| crystal | symmetry | theory | remark | E_form [eV atom⁻¹] |
|---|---|---|---|---|
| trigonal Ga6PAs3Sb2 | P3m1 | DFT (PBE) | - | -0.02 |
| Ta3Ni8Al | R3m | DFT (PBEsol) | - | -0.31 |
| AlGaAs2 | Cm | MACE-MPA-0 (machine-learned potential) | - | -0.42 |
| Ba3Al2Si2 | Immm | MS2 | doubtful: it includes the strain energy of another functional's geometry | -0.41 |